{"formula": "amorphous indium-gallium oxide (2:1 In:Ga)", "case": "O atom (bonded to 3 Ga at 1.89 to 2.01 Å), defect-free, quenched sample 8", "xc": "r2SCAN with semicore states", "remark": "such values missed their lab check; a learned potential made the glass", "¹⁷O NMR quadrupolar coupling parameter C_Q [MHz]": 5.40}
{"formula": "amorphous indium-gallium oxide (1:5 In:Ga)", "case": "O atom (bonded to 3 Ga; 3.01 Å from the defect) at an O vacancy holding one H (charge -1; as H on metal; the missing O was bonded to 4 Ga; nearest metals Ga at 1.4 Å, Ga at 1.8 Å, Ga at 2.3 Å, Ga at 2.5 Å and Ga at 3.3 Å)", "xc": "r2SCAN meta-GGA", "remark": "such values missed their lab check; a learned potential made the glass; it may ionize in a larger cell; metals trap two of the electrons, and in HSE06 such forms are almost never as stable as charge +1", "¹⁷O NMR quadrupolar coupling parameter C_Q [MHz]": 4.95, "asymmetry parameter of the nuclear quadrupole interaction": 0.50}